{"formula": "ordered LiGa0.5Al0.5O2", "sg": "#164", "xc": "MACE-MPA-0 (machine-learned potential)", "remark": "without LO-TO splitting", "ω_max(Γ) [cm-1]": 902}
{"formula": "Zn2SeTe", "sg": "P3m1", "case": "+1% uniaxial strain along [0001]", "xc": "LDA", "remark": "without LO-TO splitting", "ω_max(Γ) [cm-1]": 218}